Calculated properties

| formula | space group | method | remark | incompressibility [GPa] |
|---|---|---|---|---|
| ScAlN2O8 | C2 | SevenNet-l3i5 (machine-learned potential) | - | 27 |
| Ga4TeSeS2 | P3m1 | LDA | - | 36 |
| SbAlNP | R3m | PET-MAD-S 1.6 (machine-learned potential) | - | 79 |
| ZrHfO4 | Cmmm | GGA-PBEsol | doubtful | 220 |